formula & space group & theory & result \\
\hline
Tl₂GaAlS₄ & I-4 & r²SCAN+rVV10 & electron density of states mass 1.1 m_e; effective density of conduction states at 300 K 2.8e+19 per cm³; distance to the next conduction band 0.52 eV; hole mass 0.62 m_e; hole density of states mass 0.95 m_e; effective density of valence states at 300 K 2.3e+19 per cm³ \\
Pt2Mo-type VNi₂ & Immm & DFT (r2SCAN) & permittivity at 633 nm (ε1) 10; permittivity at 633 nm (ε2) 34 \\
Ba₃CaY₃Te₈ & R-3m & r²SCAN+rVV10 & formation energy -1.8 eV/atom \\
CsCePo₂ & R-3m & hybrid DFT (HSE06) & calculated least direct gap 2.07 eV \\
Tl2PbPaBr8 & P2/m & r²SCAN+rVV10 & mean Bader basin volume (Tl) 33.2 Å³; mean Bader basin volume (Pb) 26.0 Å³; mean Bader basin volume (Pa) 20.9 Å³; mean Bader basin volume (Br) 41.4 Å³ \\
GdPb₃ & Pm-3m & DFT (r2SCAN) & plasma frequency 6.00 eV; rms Fermi velocity 7.80 ×10⁵ m/s; resistivity times mean free path 11.8 ×10⁻¹⁶ Ω m² \\
K₃Na₃VI₈ & R-3m & r²SCAN+U+rVV10 & formation energy -1.4 eV/atom \\
MgMo₂O₅ & Cmcm & r²SCAN+U & quadrupole coupling size (Mo) 7.31 MHz; highest NQR line (Mo) 2.18 MHz \\
CuTa₂O₆ & C2/m & DFT (r2SCAN) & density 8.00 g/cm³ \\
CrMoF₆ & R-3 & r²SCAN+U & hole mass (in the ab plane) 18 m_e; hole mass (along c) 8.0 m_e \\
PtVTe4 & P2/m & r²SCAN+rVV10 & formation energy -0.4 eV/atom \\
KHoZnSe₃ & Cmcm & r²SCAN+rVV10 & formation energy -1.6 eV/atom \\
FeTaTe₂ & P2₁/c & r²SCAN+rVV10 & sizes of spin moments (with spin-orbit coupling, Fe) 2.37 μB; sizes of spin moments (with spin-orbit coupling, Ta) 0.23 μB; net spin moment (with spin-orbit coupling) 2.00 μB per formula unit \\
NiCoAs₂S₂ & P2₁ & hybrid DFT (HSE06) & sizes of the largest moments within atomic spheres (Ni) 0.94 μB; sizes of the largest moments within atomic spheres (Co) 0.53 μB; sizes of the largest moments within atomic spheres (As) 0.11 μB \\
CaZr₄Pd₅ & P4/mmm & DFT (r2SCAN) & field gradient Vzz (Ca) -2.76 ×10²¹ V/m²; field gradient's asymmetry (Ca) 0.00; quadrupole coupling size (Ca) 2.72 MHz; highest NQR line (Ca) 0.583 MHz \\
C₂₄H₂₀N₂O₁₂ & P-1 & hybrid DFT (HSE06) & calculated least direct gap 3.76 eV; calculated band gap with spin-orbit coupling 3.65 eV \\